First-principles data

crystal, system, method, remark, result
"Ge(100)-(2×1), with one SH and one H on each dimer, and every SH on the same side of the row", "reaction S-H* + InMe3 → S-InMe2* + CH4 (first ligand exchange), 1.28 nm² cell", transition-state theory on r²SCAN+rVV10, this method missed its lab check on barriers, "log10 r (r in s⁻¹ per free site), from the gas phase at 1 Torr and 100 °C 1.1; log10 r (r in s⁻¹ per free site), from the gas phase at 1 Torr and 200 °C 0.7; log10 r (r in s⁻¹ per free site), from the gas phase at 1 Torr and 300 °C 0.5; log10 r (r in s⁻¹ per free site), from the gas phase at 1 Torr and 400 °C 0.4; base-10 logarithm of the rate constant (s⁻¹) at 100 °C, with the adsorbed state as the initial state 5.3; base-10 logarithm of the rate constant (s⁻¹) at 200 °C, with the adsorbed state as the initial state 6.8"
Si(110) covered by 1 ML F (one per top Si atom), "etch step (*Si)SiF3 + Br(g) → *Si• + SiBrF3(g) (Br• breaking the last Si-Si back bond; once the site has reacted with 2 F2), 1.25 nm² surface cell", transition-state theory on RPBE//r²SCAN+rVV10, r2SCAN+rVV10 missed its lab check on barriers; a lower path may exist; semilocal DFT tends to lower or remove radicals' barriers; without the halogen atom's spin-orbit coupling, "log10 r (r in s⁻¹ per free site) from the gas phase at 1 Torr, 25 °C -5.7; log10 r (r in s⁻¹ per free site) from the gas phase at 1 Torr, 250 °C -1.5; log10 r (r in s⁻¹ per free site) from the gas phase at 1 Torr, 600 °C 0.8"